DFT results

Si(111) with a single hydrogen atom chemisorbed on each first-layer silicon atom, etch step (*Si)SiH2F + H(g) → *Si• + SiH3F(g) (H• breaking the last Si-Si back bond), simulation box with 1.15 nm² in-plane area / HSE06-D3(BJ)//r²SCAN+rVV10 (remark: its k-points omit Γ, so the gap may be too wide) / computed thin-slab bandgap (before the etch step, surface states included): 1.85 eV / highest occupied level of the slab relative to the vacuum level before reaction: -5.43 eV / vacuum-referenced lowest unoccupied eigenvalue of the slab prior to the step: -3.57 eV / computed E<sub>g</sub> (thin slab with surface states, after the step, any gaseous product desorbed): 1.50 eV / highest occupied orbital energy ε<sub>HOMO</sub> of the slab relative to E<sub>vac</sub> (post-step, any volatile product removed): -5.30 eV / bottom of the slab's unoccupied states relative to vacuum at the end of the step, with any evolved gas removed: -3.80 eV